{"compound": "Li2Fe2TiO5", "space_group": "P1", "method": "r2SCAN+U", "distance to the next valence band of its spin [eV]": 0.06}
{"compound": "Rb2KPuCl6", "space_group": "P2_1/c", "method": "r2SCAN+rVV10", "distance to the next valence band of its spin [eV]": 0.00, "distance to the valence top of the other spin [eV]": 2.70}
{"compound": "Gd2WO6", "space_group": "P2_12_12_1", "method": "DFT-r2SCAN", "distance to the next valence band of its spin [eV]": 0.00}
{"compound": "Na3Y2PuTe6", "space_group": "C2/m", "method": "r2SCAN+rVV10", "distance to the next valence band of its spin [eV]": 0.04}
{"compound": "C10H10MnN4O10", "space_group": "P21/c", "method": "r2SCAN+rVV10", "distance to the next valence band of its spin [eV]": 0.00, "distance to the valence top of the other spin [eV]": 1.96}
{"compound": "LiCrHfS4", "space_group": "Imma", "method": "DFT-r2SCAN", "distance to the next valence band of its spin [eV]": 0.00}
{"compound": "CuHPO4", "space_group": "R-3", "method": "DFT-r2SCAN", "distance to the next valence band of its spin [eV]": 0.00}
{"compound": "SrLaNiTaO6", "space_group": "F-43m", "method": "r2SCAN+U", "distance to the next valence band of its spin [eV]": 0.00}
{"compound": "CaMoO3", "space_group": "C2/c", "method": "r2SCAN+U", "distance to the next valence band of its spin [eV]": 0.07}
{"compound": "RbGdCdS3", "space_group": "Cmcm", "method": "r2SCAN+rVV10", "distance to the next valence band of its spin [eV]": 0.00}
{"compound": "Ba2BiPuO6", "space_group": "C2/m", "method": "DFT-r2SCAN", "distance to the next valence band of its spin [eV]": 0.00}
{"compound": "Rb2TcBrCl5", "space_group": "I4mm", "method": "r2SCAN+rVV10", "distance to the next valence band of its spin [eV]": 0.00}
{"compound": "Na3OsCl8", "space_group": "C222", "method": "r2SCAN+rVV10", "distance to the next valence band of its spin [eV]": 0.00}
{"compound": "K2Gd4Cu4S9", "space_group": "C2/m", "method": "DFT-r2SCAN", "distance to the next valence band of its spin [eV]": 0.00}
{"compound": "Rb2Sc2PaSe6", "space_group": "C2/m", "method": "r2SCAN+rVV10", "distance to the next valence band of its spin [eV]": 1.71, "distance to the valence top of the other spin [eV]": 1.61}
{"compound": "Fe(CF3SO3)2·6H2O", "space_group": "P-1", "method": "r2SCAN+U+rVV10", "distance to the next valence band of its spin [eV]": 2.81, "distance to the valence top of the other spin [eV]": 1.42}
{"compound": "CuOsF7", "space_group": "Imma", "method": "DFT-r2SCAN", "distance to the next valence band of its spin [eV]": 0.00}
{"compound": "Sr2HgNpO6", "space_group": "C2/m", "method": "DFT-r2SCAN", "distance to the next valence band of its spin [eV]": 0.07}
{"compound": "SrPdIrO6", "space_group": "P-31c", "method": "DFT-r2SCAN", "distance to the next valence band of its spin [eV]": 0.15}
{"compound": "NiMn3Sn2(PO4)6", "space_group": "P1", "method": "r2SCAN+U", "distance to the next valence band of its spin [eV]": 0.06}
{"compound": "CuAlCr4S8", "space_group": "F-43m", "method": "DFT-r2SCAN", "distance to the next valence band of its spin [eV]": 0.00}
{"compound": "CsNa2TcO4", "space_group": "I-42m", "method": "DFT-r2SCAN", "distance to the next valence band of its spin [eV]": 0.15}
{"compound": "Zn2VWO6", "space_group": "P2_1/c", "method": "r2SCAN+U", "distance to the next valence band of its spin [eV]": 0.07}
{"compound": "RaFe2Se3", "space_group": "Pm", "method": "r2SCAN+rVV10", "distance to the next valence band of its spin [eV]": 0.06}